r²SCAN+rVV10 predicts that La2CuAg (#160) has an electronic DOS in a window of about ±0.2 eV centered on the Fermi energy of 1.258 states/eV per atom and an average Fermi velocity of 1.878 10⁵ m/s.
HSE03 gives RuCoNiAl3 (#99) (+1% biaxial strain in the (110) plane) an electronic DOS in a window of about ±0.2 eV centered on the Fermi energy of 0.224 states/eV per atom, an E_strain of 3.113 meV atom⁻¹ and an average in-plane stress (tensile positive) of 3.993 GPa.